First-principles data

non-crystalline SiO2 with 4.1 surface OH groups per square nanometer, reaction O-H* + MoCp2H2 → O-MoH(C5H5)2* + H2 (MoCp2H2 = bis(cyclopentadienyl)dihydridomolybdenum), A = 1.45 nm² per cell by optB88-vdW//r2SCAN+rVV10 (remark: r2SCAN+rVV10 missed its lab check on barriers; a higher saddle may lie on the way; one patch of a glass that a learned potential made; the adsorbed and transition states count from slightly different forms of the surface; the reference surface relaxed to a lower form; the slab has a lower form; the surface rearranged as it relaxed) -> activation barrier from the adsorbed state 1.24 eV
otherwise H-covered Si(001)-2×1, reaction SiH2Cl* → SiH* + HCl(g) (elimination from an adsorbed fragment; the group's Cl leaves with one of its own H atoms) at the two atoms of one dimer (Si-SiH2Cl and Si-H), 2.36 nm² cell by RPBE//r2SCAN+rVV10 (remark: not checked against measurements) -> activation barrier relative to the start of the reaction pathway 2.75 eV, ΔE‡_rev (adsorbed products) 0.11 eV